CdAs [Pbca], (010) surface, 7.8 Å film
functional: DFT-PBEsol
IP: 4.6 eV

molybdenum disulfide, two-dimensional (2D) nanosheet
functional: hybrid DFT (HSE06)
IP: 6.4 eV